Crystal	Case	Functional	Remark	Result
bare (110) surface of In₀.₅Ga₀.₅As	etch step *InCl + HCl(g) → *InCl-Cl + H (on 1 As) (HCl splitting its H-Cl bond; once the site has reacted with 1 HCl), simulation box with 1.46 nm² in-plane area	rev-vdW-DF2//r²SCAN+rVV10	not checked against measurements; other bonds change too; the alloy is an ordered stand-in; the product isn't quite the equation's	E_rxn (product minus isolated reactants) -0.94 eV
(100) surface of Si₀.₅Ge₀.₅ in the 2×1 reconstruction with one Cl at each end of every dimer	etch step (*Ge)2SiCl2 → the surface without it + SiCl2(g) (SiCl2 leaving; once the site has reacted with 1 Cl2), at the Si that starts bonded to Cl at 2.03, Cl at 2.09, Ge at 2.37 and Ge at 2.43 Å, whose 2.37 Å bond breaks, whose 2.43 Å bond breaks, 1.22 nm² cell	RPBE//r²SCAN+rVV10	r2SCAN+rVV10 missed its lab check on desorption; includes the strain of a crowded layer; one random arrangement of the alloy	net energy change of the reaction ending in isolated products -0.63 eV
TiSi₂O₆ (amorphous)	reaction Ti-O + NH3 → Ti-NH2 + H-O of one molecule with one Ti-O bond, at a representative 1.79 Å Ti–O bond, with the attacked Ti coordinated by 4 O, and the leaving O by 1 Si and 1 Ti at 129° to that bond	rev-vdW-DF2 on r²SCAN+rVV10 geometries	the same calculation in r2SCAN+rVV10 missed its lab check on reaction energies; a learned potential made the glass; other bonds change too; the search is unsure in glasses with a metal; the attacked bond doesn't fully break	reaction energy ΔE referenced to the isolated molecule and the bare glass, negative if favorable 0.54 eV
reaction of adsorbed Al(CH₃)₃F with adsorbed MoF₅ to form adsorbed Al(CH₃)₂F and Mo(CH₃)F₅ on Mo(111)	-	RPBE//rev-vdW-DF2	this method puts whole depositions too far uphill	energy of reaction with all species adsorbed separately -0.34 eV
borophosphosilicate glass (Si₂₈B₆P₄O₇₅, B:P:Si = 3:2:14)	reaction B-O + CH3OH → B-OCH3 + H-O of one molecule with one B-O bond, single site picked for low TS energy, d(B–O) = 1.38 Å, attacked B coordination 3 O, leaving O coordination 1 B + 1 Si, ∠B–O–Si = 127°	rev-vdW-DF2 on r²SCAN+rVV10 geometries	the same calculation in r2SCAN+rVV10 missed its lab check on reaction energies; the glass is a bond-switching model	reaction energy ΔE referenced to the isolated molecule and the bare glass, negative if favorable -0.58 eV
reaction Ru(cyclo[CCHCHCHCHCH])(chd)* → Ru(chd)* + cyclo[CCHCHCHCHCH]* on Al/Ru-terminated RuAl(110)	chd: 1,3-cyclohexadiene	rev-vdW-DF2	this method puts whole depositions too far uphill; an adsorbate's ring lies on the surface, and has nearly left its metal	energy of reaction with all species adsorbed separately 0.40 eV
CHCHC(ads) → CHC(ads) + CH(ads) on O-covered Ir(211), initial O coverage 5.5 atoms nm⁻²	slab area 1.09 × 10⁻¹⁴ cm² per cell	rev-vdW-DF2	not checked against measurements	energy of reaction with all species adsorbed separately -0.30 eV
reaction Sc(CH3C(O)CHC(CH2)O)* → Sc* + CH3C(O)CHC(CH2)O* on Sc/Si-terminated ScSi(010) (axes c < a < b)	-	r²SCAN+rVV10//rev-vdW-DF2	this method puts whole depositions too far uphill	energy of reaction with all species adsorbed separately 1.59 eV
the reaction CH2C(CH2)NCHCHN* → CH2C(CH2)N* + CHCHN* on Al-terminated NiAl(100)	-	RPBE//rev-vdW-DF2	not checked against measurements	energy of reaction with all species adsorbed separately -1.61 eV
the reaction HfCp2Cl2* → HfCp2Cl* + Cl* on Hf/N-terminated HfN(100)	-	optB88-vdW//rev-vdW-DF2	this method puts whole depositions too far uphill	energy of reaction with all species adsorbed separately -1.09 eV
elementary reaction Ni(CH₃N(CH₂)CH₂CH₂N(CH₃)CH₃)Cl₂* → NiCl₂* + CH₃N(CH₂)CH₂CH₂N(CH₃)CH₃* on the Al termination of Ni₂Al₃(101̄1)	-	rev-vdW-DF2	this method puts whole depositions too far uphill	energy of reaction with all species adsorbed separately -0.43 eV
the reaction cyclo[CH2CH2CH2CH2CH2CH2]* → cyclo[CH2CH2CH2CH2CH2CH]* + H* on Si/Ti-terminated Ti5Si3(0001)	-	r²SCAN+rVV10//rev-vdW-DF2	not checked against measurements; run without spin, with rev-vdW-DF2's change with spin added; the program warned about an electronic state	energy of reaction with all species adsorbed separately -1.91 eV
hydroxylated bixbyite In2O3(111), with 3.4 bridging OH per nm²	reaction O-H* + O-GaMe2* → (O)2GaMe* + CH4 (later ligand exchange; following O-H* + GaMe3 → O-GaMe2* + CH4; the grafted Ga is bonded to one O and one OH of the surface), 1.78 nm² cell	r²SCAN+rVV10	not checked against measurements	overall reaction energy to separated products, best site found 0.50 eV
reaction Al(CH₃O)Cl* → AlCl* + CH₃O* on Al-terminated D0₂₃-ZrAl₃(110)	-	rev-vdW-DF2	this method puts whole depositions too far uphill	energy of reaction with all species adsorbed separately 0.35 eV
a-SiO₂ at a surface coverage of 4.1 OH/nm²	reaction (O)2ZrCl2* + H2O → (O)2ZrCl(OH)* + HCl (co-reactant's ligand exchange; following O-H* + ZrCl4 → O-ZrCl3* + HCl and then O-H* + O-ZrCl3* → (O)2ZrCl2* + HCl; the grafted Zr is bonded to two O and one OH of the surface), simulation box cross-sectional area: 1.45 nm2	HSE06-D3(BJ)//r²SCAN+rVV10 with a CCSD(T) cluster correction	not checked against measurements; one patch of a glass that a learned potential made	reaction energy from separated reactants to separated products 0.44 eV; reaction energy from isolated reactants to adsorbed products (before desorption) -0.01 eV; E_des of the gas-phase product 0.44 eV
adsorbate-free m-HfO₂(1̄11)	etch step *HfBr + HBr(g) → *HfBr-Br + H (on 1 O), where Br is shared with Hf (HBr splitting its H-Br bond; once the site has reacted with 1 HBr), periodic surface cell, 1.31 nm² in area	RPBE//r²SCAN+rVV10	not checked against measurements; other bonds change too; the product isn't quite the equation's	energy change from the separated reactants to the product -0.21 eV
otherwise clean (110)-oriented GaAs surface	reaction AsH2* + H* → AsH* + H2(g) (elimination from an adsorbed fragment; the group's H leaves with the other site's H, and its As atom bonds to that site) at two bonded surface atoms (Ga-AsH2 and As-H), slab model with a 1.35 nm² lateral cell	r²SCAN+rVV10	not checked against measurements	ΔE to the non-interacting products (reaction energy) 0.65 eV
(0001) facet of LaF₃	ligand transfer F* + MoO2Cl2 → Cl* + MoO2FCl, which hands Cl to a top La atom (originally bonded to 9 F), periodic surface cell, 1.33 nm² in area	RPBE//r²SCAN+rVV10	not checked against measurements; other bonds change too	reaction energy from the separated reactants to the separated products 0.07 eV; reaction energy from the separated reactants to the adsorbed products, before desorption 0.09 eV; desorption energy of the volatile product -0.02 eV
Ge(110), with one H on each top Ge atom	etch step (*Ge)GeF3 → *GeF + GeF2(g) (GeF2 leaving; once the site has reacted with 2 HF), 1.36 nm² cell	HSE06-D3(BJ)//r²SCAN+rVV10 with a ωB97M-V cluster correction	r2SCAN+rVV10 missed its lab check on desorption; may include the relief of strain in an etched pit	net energy change of the reaction ending in isolated products 0.11 eV
the reaction CH4* → CH3* + H* on Si-terminated NbSi2(10-12) precovered with 7.8 CH3 per nm²	1.53 nm² cell	r²SCAN+rVV10//rev-vdW-DF2	not checked against measurements; the surface itself rearranges; the layer rearranges into a higher form than its reference, and a lower one may exist; may include a further rebuilding of the surface	energy of reaction with all species adsorbed separately 0.47 eV
amorphous Si₂N₂O with NH₂, OH and NH surface densities of 1.7, 3.4 and 3.4 nm⁻², respectively	etch step (*N)(*O)2SiF + HF(g) → (*O)2SiF2 + *NH (HF breaking the Si-N back bond), at the Si initially bonded to F (1.59 Å), O (1.62 Å), O (1.62 Å) and N (1.70 Å), breaking its 1.70 Å bond, 1.18 nm² cell	r²SCAN+rVV10	not checked against measurements; its edge-sharing tetrahedra may be unusually reactive; one patch of a glass that a learned potential made; one site of one small amorphous model; the surface is metastable, as it has a lower form	E_rxn (product minus isolated reactants) -0.77 eV
La₂Hf₂O₇ (amorphous)	reaction La-O + NH3 → La-NH2 + H-O of one molecule with one La-O bond, minimum over the sampled bonds of this type	r²SCAN on r²SCAN+rVV10 geometries	the same calculation in r2SCAN+rVV10 missed its lab check on reaction energies; a learned potential made the glass; the search is unsure in glasses with a metal; the energy may include a settling of the glass	reaction energy ΔE referenced to the isolated molecule and the bare glass, negative if favorable 0.13 eV
(0001)-oriented beta-Si₃N₄ with surface concentrations of 6.0 NH₂/nm2 and 6.0 NH/nm2	reaction N-SiHCl2* + N → N-SiCl2* + NH (hydrogen abstraction by a radical; following N-H* + SiHCl3 → N-SiHCl2* + HCl; the grafted Si is bonded to one NH of the surface), simulation box cross-sectional area: 1.50 nm2	RPBE//r²SCAN+rVV10	not checked against measurements	reaction energy from separated reactants to separated products 0.01 eV; reaction energy from isolated reactants to adsorbed products (before desorption) 0.03 eV; E_des of the gas-phase product -0.02 eV
unpassivated Co(0001) surface	reaction NMe2* → MeN=CH2* + H* (ligand's decomposition on a metal; following HNMe2 → NMe2* + H), slab model with a 0.84 nm² lateral cell	RPBE//r²SCAN+rVV10	not checked against measurements	reaction energy ΔE 0.20 eV; reaction energy to the product, at the best site found -0.01 eV